pristine TiN(100) compared to amorphous Si<sub>3</sub>N<sub>4</sub> bearing NH<sub>2</sub> (4.3 nm⁻²) and NH (4.3 nm⁻²), initial uptake of tricarbonyl(trimethylenemethane)ruthenium after the inhibitor CF3COOH (100 Pa; a full layer wherever it stays), at 10 Pa precursor by transition-state theory on r2SCAN+rVV10 (no better than guessing on published processes) (remark: this method missed its lab check on sticking probabilities; first steps on ideal surfaces, not a film's selectivity; one patch of a glass that a learned potential made; the slab has a lower form; this approach missed its lab check on selectivity; uptake on Si3N4 is rough; uptake on TiN(100) may be too low) => decades of uptake selectivity, TiN(100) over Si<sub>3</sub>N<sub>4</sub>, at 150 °C -51.2, decades of uptake selectivity, TiN(100) over Si<sub>3</sub>N<sub>4</sub>, at 250 °C -41.8, decades of uptake selectivity, TiN(100) over Si<sub>3</sub>N<sub>4</sub>, at 350 °C -35.5